First-principles data

## gaseous SnBr3, name: tin tribromide
binary-encounter-Bethe (BEB) theory on G0W0 levels//ωB97X-D3(BJ) results
remark: not checked against measurements
electron-impact TICS at 10 eV: 0.0851 Å²
electron-impact TICS at 12 eV: 0.957 Å²
electron-impact TICS at 15 eV: 4.11 Å²
electron-impact TICS at 20 eV: 8.60 Å²
electron-impact TICS at 30 eV: 13.7 Å²
electron-impact TICS at 50 eV: 16.8 Å²

## gaseous MnCl(CO)3, name: tricarbonylchloromanganese
binary-encounter-Bethe (BEB) theory on G0W0 levels//ωB97X-D3(BJ) results
remark: not checked against measurements
electron-impact TICS at 10 eV: 0.114 Å²
electron-impact TICS at 12 eV: 0.578 Å²
electron-impact TICS at 15 eV: 1.75 Å²
electron-impact TICS at 20 eV: 4.39 Å²
electron-impact TICS at 30 eV: 9.18 Å²
electron-impact TICS at 50 eV: 13.7 Å²

## gaseous AgCl(PMe3), name: chloro(trimethylphosphine)silver
binary-encounter-Bethe (BEB) theory on G0W0 levels//ωB97X-D3(BJ) results
remark: not checked against measurements
electron-impact TICS at 10 eV: 0.387 Å²
electron-impact TICS at 12 eV: 1.65 Å²
electron-impact TICS at 15 eV: 4.20 Å²
electron-impact TICS at 20 eV: 9.15 Å²
electron-impact TICS at 30 eV: 16.2 Å²
electron-impact TICS at 50 eV: 21.6 Å²

## gaseous WHCl, name: chlorohydridotungsten
binary-encounter-Bethe (BEB) theory on Hartree-Fock orbitals with an ωB97M-V threshold results
remark: not checked against measurements
electron-impact TICS at 10 eV: 0.167 Å²
electron-impact TICS at 12 eV: 0.650 Å²
electron-impact TICS at 15 eV: 2.11 Å²